Calculated properties

| compound | symmetry | case | theory | remark | result |
|---|---|---|---|---|---|
| BaSc2FeO6 | R-3 | - | r2SCAN meta-GGA | doubtful | average DOS within approximately ±0.2 eV of the Fermi level 0.455 states/eV per atom; degree of spin polarisation around E$_{F}$ 100 % |
| Mn2TiS4 | Cm | -0.8% biaxial strain in the (001) plane | GGA-PBEsol | - | average DOS within approximately ±0.2 eV of the Fermi level 0.657 states/eV per atom; degree of spin polarisation around E$_{F}$ -22.70 %; maximum atom-resolved spin moment 1.436 μ_B; energy difference ΔE with respect to the unstrained lattice 1.224 meV atom⁻¹; ⟨σ$_{∥}$⟩ (tension positive) -1.754 GPa |
| ordered HgSnS$_{0.5}$Te$_{1.5}$ | Pmmm | lattice fixed to that of Pb$_{2}$Sn$_{2}$STe$_{3}$ | GGA-PBEsol | - | average DOS within approximately ±0.2 eV of the Fermi level 0.390 states/eV per atom |
| Co$_{5}$In$_{2}$Ni | R3m | - | HSE06 hybrid DFT | - | average DOS within approximately ±0.2 eV of the Fermi level 0.241 states/eV per atom; degree of spin polarisation around E$_{F}$ -20.54 %; maximum atom-resolved spin moment 2.346 μ_B |
| Pd2Se3 | R-3m | at 2 GPa | DFT-LDA | - | average DOS within approximately ±0.2 eV of the Fermi level 0.529 states/eV per atom |
| MnCo$_{2}$Pb | Fm$\bar{3}$m | under uniaxial strain of +0.75% in the [001] direction | DFT-LDA | - | average DOS within approximately ±0.2 eV of the Fermi level 0.375 states/eV per atom; Fermi-surface average of v$_{F}$ 5.082 10⁵ m/s; degree of spin polarisation around E$_{F}$ 64.43 %; maximum atom-resolved spin moment 3.065 μ_B |
| MnCoAl | I4mm | - | LDA (VWN) | - | average DOS within approximately ±0.2 eV of the Fermi level 1.130 states/eV per atom; Fermi-surface average of v$_{F}$ 1.952 10⁵ m/s; degree of spin polarisation around E$_{F}$ 36.93 %; maximum atom-resolved spin moment 1.712 μ_B |
| ordered BaMg$_{0.75}$Zn$_{0.25}$ | P4/mmm | - | DFT-LDA | - | average DOS within approximately ±0.2 eV of the Fermi level 0.821 states/eV per atom; polycrystalline shear modulus in the Voigt-Reuss-Hill approximation 13.26 GPa; isotropic Young's modulus in the Voigt–Reuss–Hill (VRH) scheme 32.91 GPa; stiffness matrix element C11 31.04 GPa; stiffness matrix element C12 14.21 GPa; stiffness matrix element C13 17.47 GPa |
| Zr$_{2}$Nb$_{2}$CN | P3m1 | lattice fixed to that of Ta$_{2}$Nb$_{2}$CN | r²SCAN+rVV10 | - | average DOS within approximately ±0.2 eV of the Fermi level 0.518 states/eV per atom |
| ScPd$_{2}$Li | Fm$\bar{3}$m | lattice fixed to that of ScPd$_{2}$Pb | AM05 | - | average DOS within approximately ±0.2 eV of the Fermi level 0.516 states/eV per atom; Fermi-surface average of v$_{F}$ 5.392 10⁵ m/s |
| NiPt$_{2}$Ge$_{2}$ | P4/mbm | at 5 GPa | LAK | - | average DOS within approximately ±0.2 eV of the Fermi level 0.196 states/eV per atom |
| Mo3Co3Cu | R3m | at 4 GPa | N12 | - | average DOS within approximately ±0.2 eV of the Fermi level 1.114 states/eV per atom; degree of spin polarisation around E$_{F}$ -3.79 %; maximum atom-resolved spin moment 0.684 μ_B |
| ZnNiPd$_{6}$ | P4/mmm | - | r²SCAN+SOC | - | average DOS within approximately ±0.2 eV of the Fermi level 1.117 states/eV per atom; maximum atom-resolved spin moment 1.002 μ_B; magnitude of the largest atomic orbital magnetic moment 0.081 μ_B |
| SrAg$_{2}$GeSi | I4mm | - | GGA-PBEsol | - | average DOS within approximately ±0.2 eV of the Fermi level 0.296 states/eV per atom |
| Zr$_{4}$AlCdC$_{2}$ | P$\bar{6}$m2 | - | r2SCAN meta-GGA | - | average DOS within approximately ±0.2 eV of the Fermi level 0.507 states/eV per atom |
| Ca$_{2}$InBi$_{5}$ | I4/mmm | - | r2SCAN meta-GGA | - | average DOS within approximately ±0.2 eV of the Fermi level 0.517 states/eV per atom |
| Sc$_{2}$TiZnN | P4/mmm | under uniaxial strain of -3% in the [001] direction | DFT-LDA | - | average DOS within approximately ±0.2 eV of the Fermi level 0.617 states/eV per atom; energy difference ΔE with respect to the unstrained lattice 13.66 meV atom⁻¹; applied uniaxial stress (σ > 0 for tension) -9.677 GPa |
| Sr$_{2}$W$_{2}$N$_{5}$ | C2/m | - | r2SCAN meta-GGA | - | average DOS within approximately ±0.2 eV of the Fermi level 0.159 states/eV per atom |
| AuCu2Li | I-4m2 | +2.4% biaxial strain in the (110) plane | optB88-vdW | - | average DOS within approximately ±0.2 eV of the Fermi level 0.271 states/eV per atom; Fermi-surface average of v$_{F}$ 9.728 10⁵ m/s; energy difference ΔE with respect to the unstrained lattice 7.469 meV atom⁻¹; ⟨σ$_{∥}$⟩ (tension positive) 3.718 GPa |
| TiMo$_{2}$TaSi$_{4}$ | Pmm2 | +2.4% equibiaxial strain in (100) | DFT-LDA | - | average DOS within approximately ±0.2 eV of the Fermi level 0.498 states/eV per atom |
| AgGe$_{2}$As$_{3}$ | Imm2 | - | HSE06 hybrid DFT | - | average DOS within approximately ±0.2 eV of the Fermi level 0.090 states/eV per atom |
| CeLu$_{2}$In$_{3}$ | P4/mmm | - | GGA-PBEsol | - | average DOS within approximately ±0.2 eV of the Fermi level 1.506 states/eV per atom; degree of spin polarisation around E$_{F}$ 45.77 %; maximum atom-resolved spin moment 0.645 μ_B |
| C15 ScNi$_{2}$ | - | - | r2SCAN meta-GGA | - | average DOS within approximately ±0.2 eV of the Fermi level 0.685 states/eV per atom; polycrystalline shear modulus in the Voigt-Reuss-Hill approximation 67.88 GPa; isotropic Young's modulus in the Voigt–Reuss–Hill (VRH) scheme 177.8 GPa; stiffness matrix element C11 222.1 GPa; stiffness matrix element C12 122.8 GPa; stiffness matrix element C44 83.74 GPa |
| CaLaCo$_{4}$Ge$_{4}$ | P4/mmm | - | r2SCAN meta-GGA | - | average DOS within approximately ±0.2 eV of the Fermi level 0.600 states/eV per atom; polycrystalline shear modulus in the Voigt-Reuss-Hill approximation 68.59 GPa; isotropic Young's modulus in the Voigt–Reuss–Hill (VRH) scheme 170.5 GPa; stiffness matrix element C11 212.1 GPa; stiffness matrix element C12 64.81 GPa; stiffness matrix element C13 78.78 GPa |
| Ca$_{2}$NiAu$_{3}$Ga$_{4}$ | P$\bar{4}$m2 | - | HISS | - | average DOS within approximately ±0.2 eV of the Fermi level 0.321 states/eV per atom |
| Zr$_{3}$MnAl$_{3}$Si$_{2}$ | P$\bar{6}$2m | - | GGA-PBEsol | - | average DOS within approximately ±0.2 eV of the Fermi level 0.496 states/eV per atom; polycrystalline shear modulus in the Voigt-Reuss-Hill approximation 88.70 GPa; isotropic Young's modulus in the Voigt–Reuss–Hill (VRH) scheme 219.2 GPa; stiffness matrix element C11 230.4 GPa; stiffness matrix element C12 88.38 GPa; stiffness matrix element C13 90.92 GPa |
| HfSnMgN | Cmcm | on the lattice of HfSnZnN | HISS | - | average DOS within approximately ±0.2 eV of the Fermi level 0.253 states/eV per atom |
| Y$_{3}$PbB | Pm$\bar{3}$m | - | GGA-PBEsol | - | average DOS within approximately ±0.2 eV of the Fermi level 0.335 states/eV per atom |
| vanadium aluminum carbide (V$_{2}$AlC) | R3m | - | r2SCAN meta-GGA | - | average DOS within approximately ±0.2 eV of the Fermi level 0.528 states/eV per atom; Fermi-surface average of v$_{F}$ 3.337 10⁵ m/s; total energy with respect to the P63/mmc structure 15.94 meV atom⁻¹ |
| NbCu$_{3}$ | Fm$\bar{3}$m | - | GGA-PBEsol | - | average DOS within approximately ±0.2 eV of the Fermi level 0.367 states/eV per atom; Fermi-surface average of v$_{F}$ 4.085 10⁵ m/s; polycrystalline shear modulus in the Voigt-Reuss-Hill approximation 54.35 GPa; isotropic Young's modulus in the Voigt–Reuss–Hill (VRH) scheme 148.3 GPa; stiffness matrix element C11 208.8 GPa; stiffness matrix element C12 169.7 GPa |
| Ti4MoPt3 | P4/mmm | on the lattice of Ti4MoCo3 | TM | - | average DOS within approximately ±0.2 eV of the Fermi level 1.053 states/eV per atom |
| Mo | Im-3m | - | DFT-LDA | - | average DOS within approximately ±0.2 eV of the Fermi level 0.633 states/eV per atom; Fermi-surface average of v$_{F}$ 7.851 10⁵ m/s |